r2SCAN predicts that an O atom (neighbours Zn at 1.92 Å (which has 4 O), In at 2.07 Å (5 O), In at 2.13 Å (4 O); 2.62 Å from the defect) at an O vacancy holding two H (charge +1; as one H on metal and a hydroxyl; the missing O was bonded to 1 In, 1 Ga and 1 Zn; nearest metals Ga at 1.7 Å, Zn at 2.0 Å, Zn at 2.9 Å, In at 3.0 Å and In at 3.6 Å) in amorphous InGaZnO4 of low density (5.24 g/cm³) (remark: not checked against measurements; a learned potential made the glass) has an isotropic ¹⁷O hyperfine coupling of -100 MHz, a principal ¹⁷O hyperfine value (smallest in size) of -88.0 MHz, a principal ¹⁷O hyperfine value (middle in size) of -88.0 MHz and a principal ¹⁷O hyperfine value (largest in size) of -123 MHz. PBEsol predicts that Ag_6/α-cristobalite SiO$_2$(101) with 4.9 single Si–OH groups per nm² (lowest-energy structure found, unreacted with the surface) (remark: the same calculation in r2SCAN+rVV10 missed its lab check; a cluster changed between flat and heaped in this method; the flat form isn't level) has a binding energy per atom against isolated adatoms (positive if bound) of 1.55 eV, an energy to detach one atom as an isolated adatom of 2.39 eV, an energy per atom relative to the bulk metal of 1.31 eV, a binding energy per atom against free atoms (positive if bound) of 1.78 eV, an energy to split into adsorbed clusters of 4 and 2 atoms of 1.80 eV and an energy to split into adsorbed clusters of 3 and 3 atoms of 2.79 eV.